DFT results

When trigonal PtSn2Te6 [No. 164] (-1.2% equibiaxial strain in (10-10)) is calculated with r2SCAN+rVV10, the lattice constant c is 18.01 angstrom, the D_calc is 7.543 g/cm³, the avg. NN distance rNN is 2.869 angstrom, the shortest Te–X distance (X in the first shell) is 2.708 angstrom, the first-shell Te bond distance (max.) is 3.560 angstrom and the ε⊥ (normal to the (10-10) plane) is 0.979 %. We ran MACE-MPA-0 (machine-learned potential) on TiMnGaC [P-6m2] and found that its average volume per atom is 12.2 Å³/atom. When trigonal Br2Ga [No. 164] is calculated with LDA, the average DOS within approximately ±0.2 eV of the Fermi level is 0.759 states/eV per atom, the mean Fermi velocity ⟨vF⟩ is 3.138 10⁵ m/s, the Hill shear modulus is 9.55 GPa, the VRH Young's modulus is 25.73 GPa and the Poisson's ratio (Voigt–Reuss–Hill average) is 0.347. We ran rVV10 on C2H5AsO2 [P1] (at 4 GPa) and found that its average volume per atom is 9.1 Å³/atom.